Simulation summary

Crystal, Space group, System, Theory, Remark, Result
marcasite-type ruthenium diantimonide, -, "(100) biaxial strain, ε = +1.5%", PET-OMat-S (machine-learned potential), -, "energy relative to the unstrained cell 4.955 meV/atom; mean in-plane stress, positive in tension 2.458 GPa"
magnesium lanthanum yttrium oxide MgLaYO₄, #107, -, r2SCAN, doubtful: it includes the strain energy of another functional's geometry, formation energy -3.5 eV per atom